First-principles data

aqueous-phase [TiO(C<sub>2</sub>H<sub>3</sub>O<sub>2</sub>)(H<sub>2</sub>O)<sub>4</sub>]+ (distorted pentagonal bipyramidal, singlet, ligand bound by 2 carboxyl O; ligand, in any protonation state: acetate) was studied in B3LYP-D4/C-PCM with no outer waters, where its Ti–O_carboxyl bond distance equals 2.138 Å, its bond length R(Ti–O<sub>oxo</sub>) equals 1.632 Å, its minimum Ti–O(H2O) bond distance equals 2.158 Å and its longest Ti–water bond distance equals 2.308 Å.
[Ti(C<sub>5</sub>H<sub>7</sub>NO<sub>4</sub>)(OH)<sub>2</sub>(H<sub>2</sub>O)] in aqueous solution (distorted octahedral, singlet, ligand bound by 1 amine N and 2 carboxyl O; ligand, in any protonation state: L-glutamate) was studied in B3LYP-D4/C-PCM with no outer waters, where its Ti–O_carboxyl bond distance equals 1.980 Å, its Ti–N(amine) distance equals 2.271 Å, its shortest Ti–OH bond length equals 1.813 Å, its d<sub>max</sub>(Ti–OH) equals 1.823 Å and its Ti–OH2 bond length equals 2.125 Å.
[Ti(C<sub>3</sub>H<sub>6</sub>NO<sub>2</sub>)(OH)<sub>3</sub>(H<sub>2</sub>O)] in aqueous solution (distorted octahedral, singlet, ligand bound by 1 amine N and 1 carboxyl O; ligand, in any protonation state: L-alaninate) was studied in B3LYP-D4/C-PCM with no outer waters, where its Ti–O_carboxyl bond distance equals 2.022 Å, its Ti–N(amine) distance equals 2.233 Å, its shortest Ti–OH bond length equals 1.836 Å, its d<sub>max</sub>(Ti–OH) equals 1.853 Å and its Ti–OH2 bond length equals 2.302 Å.
Within B3LYP-D4/C-PCM with no outer waters, aqueous [TiO(C2H4O2)(H2O)4]²⁺ (distorted octahedral, singlet, ligand bound by 1 carboxyl O, protonated at carboxyl O; ligand, in any protonation state: acetate) is found to have a Ti–O_carboxyl bond distance of 2.427 Å, a bond length R(Ti–O<sub>oxo</sub>) of 1.612 Å, a minimum Ti–O(H2O) bond distance of 2.051 Å and a longest Ti–water bond distance of 2.119 Å.